Compound & Symmetry & Functional & Volume per atom [Å3/atom] \\
\hline
Ni4 Sn1 Y1 & No. 65 & PBEsol & 14.8 \\